rhombohedral Zn₃S₂Se (R3m) | Stillinger-Weber (force field) | V/N: 21 Å^3/atom
tetragonal RaLi₂GeSe₄ (I4̄2m) | LMBJ | direction-averaged hole mass m_h (harmonic mean): 0.986 m_e